| crystal | space group | system | functional | mean distance from In to its 4 nearest neighbours [Å] |
|---|---|---|---|---|
| orthorhombic ordered In0.5Ga0.5As0.5P0.5 | Pmm2 | superlattice with a 1 + 1 repeat | DFT (PBE) | 2.603 |
| In6P5As | Cm | - | DFT (PBEsol) | 2.559 |